formula	space group	method	remark	HSE06 electron effective mass along the heaviest direction [m_0]	minimum same-k energy spacing from the lowest conduction band to the next near the conduction band minimum in HSE06 [eV]
Ca₂ZnN₂	I4/mmm	HSE	or more	50	3.00